Within r2SCAN-D4/SMD//B3LYP-D4 with no outer waters, the aqueous conversion of [Mg(C4H3O6)(H2O)4]⁻ (octahedral, singlet, ligand bound by 1 alcohol O and 1 alcohol OH, protonated at coordinated alcohol O) to [Mg(C4H3O6)(H2O)3]⁻ (octahedral, singlet, ligand bound by 1 alcohol O, 1 alcohol OH and 1 carboxyl O, protonated at coordinated alcohol O) (balanced by liquid water; ligand, in any protonation state: L-tartrate) (remark: not checked against measurements) is found to have a standard ΔG at 25 °C of -3.2 kJ mol⁻¹.
The ligand transfer F* + Al(CH3)3 → CH3* + AlF(CH3)2, which hands CH3 to a top Mg atom (originally bonded to 5 F; already with 1 CH3 in place of as many F) on MgF2(110) (1.58 nm² supercell) was studied in ωB97M-V//r2SCAN+rVV10 (remark: not checked against measurements), where its adsorption energy before reaction (negative if bound) equals -1.41 eV.
Within DFT (r2SCAN), Ti on Al's site next to interstitial H in wurtzite AlN [P63mc] (net spin 0 μB at charge +2 and 1 μB at charge +1, in a metastable form at charge +2) (remark: one charge is never the lowest (negative U); the pair isn't bound at some charges; such values missed their lab check) is found to have a structural relaxation energy of the q = +2 state from the atomic positions of the q = +1 state of 0.84 eV, a Huang–Rhys factor on the q = +2 potential energy surface, starting from the q = +1 structure of 12, an effective phonon energy ħΩ in charge state +2, along the +2/+1 configuration coordinate of 63 meV, a structural relaxation energy of the q = +1 state from the atomic positions of the q = +2 state of 0.84 eV, a Huang–Rhys factor on the q = +1 potential energy surface, starting from the q = +2 structure of 13 and an effective phonon energy ħΩ in charge state +1, along the +2/+1 configuration coordinate of 58 meV.
A Ru atom (bonded to 5 O, and to 2 Ru of the surface) of intact adsorbed Ru(acac)3 on Ru(0001) (clean surface) (areal coverage of 0.63 per square nanometer) was studied in RPBE ΔSCF on r2SCAN+rVV10 geometries (remark: not checked against measurements; partly dissociated, with a bond stretched by over 18%; less sure for a transition metal in a compound), where its core-level Ru 3d5/2 binding-energy shift (relative to Ru bonded to 10 C in gaseous RuCp2, after adding the adsorbate-free surface's work function) equals -0.27 eV.
NH-precovered Rh(111) (7.9 NH per nm²) with adsorbed RhCl3 (supercell area of 1.01 nm²) was studied in rev-vdW-DF2 (remark: this method missed its lab check on clean surfaces; an adsorbed state may be short-lived; it may split as it lands), where its shift in adsorption energy vs. the clean surface (positive if weaker) equals 1.12 eV.
the reaction SiH2I2* → SiH2I* + I* on Ni-terminated δ-Ni2Si(100) (axes b < a < c) precovered with 2.9 CH2CHCH2 per nm² (1.05 nm² cell) was studied in harmonic transition-state theory on r2SCAN+rVV10//rev-vdW-DF2 (remark: the same calculation in rev-vdW-DF2 missed its lab check on clean surfaces' barriers; the layer rearranges into a higher form than its reference, and a lower one may exist; the barrier may be too high, as the path starts above the reactants' lowest state; the saddle has no imaginary mode on a rigid slab; the barrier may be too low, as DFT didn't follow the whole path), where its log10 of the reverse rate coefficient in s⁻¹ per surface site at 300 °C, for unit coverages of the reacting species equals -0.1.
adsorbed CH3CH(CH3)NC(CH3)NC(CH3)CH3 on Al-terminated NiAl(100) was studied in rev-vdW-DF2 (remark: this method missed its lab check on binding energies), where its adsorption free energy in the harmonic approximation at 200 °C and 10 Pa equals -1.95 eV, its adsorption free energy in the harmonic approximation at 300 °C and 10 Pa equals -1.62 eV and its adsorption free energy in the harmonic approximation at 400 °C and 10 Pa equals -1.30 eV.
Within DFT (r2SCAN), antimony diffusion via vacancies in Ti3SiC2 [P63/mmc] (Si-site substitutional–vacancy pair, vacancy also on the Si site) (remark: not checked against measurements) is found to have a vacancy–solute binding energy, positive for attraction of 0.09 eV.